| compound | space group | system | measured | functional | BSE refractive index at 589 nm |
|---|---|---|---|---|---|
| monoclinic CaMg5Se6 | C2/m | - | - | HSE06+BSE | 2.685 |
| HfSnO4 | I41/amd | - | - | HSE06+BSE | 2.155 |
| GaAl3N4 | P-4m2 | -3.6% biaxial strain in the (001) plane | - | HSE06+BSE | 2.242 |
| rhombohedral SrCaTe2 | R-3m | - | - | HSE06+BSE | 2.840 |
| Ga2O3 | P63/mmc | - | Ga2O3 (C2/m): refractive index = 1.93 | HSE06+BSE | 1.978 |
| trigonal lutetium oxysulfide (Lu2O2S) | P-3m1 | constrained to the Sc2O2S lattice | - | HSE06+BSE | 2.359 |
| hexagonal actinium oxide | P-3m1 | P = 8 GPa | - | HSE06+BSE | 2.216 |
| trigonal MgAs2O6 | P-31m | under uniaxial strain of -2.4% in the [11-20] direction | - | HSE06+BSE | 1.903 |
| Be5CdTe6 | P31m | - | - | G0W0+BSE | 3.026 |
| tetragonal Ba3InO4F | I4/mcm | - | - | HSE06+BSE | 2.048 |
| CaGa2O4 | Fd-3m | - | CaGa2O4 (phase not stated): refractive index = 1.751 (at 589 nm, least principal value) | HSE06+BSE | 1.950 |
| Ag3GaP2O8 | C2/m | on the lattice of Na3GaP2O8 | - | HSE06+BSE | 1.947 |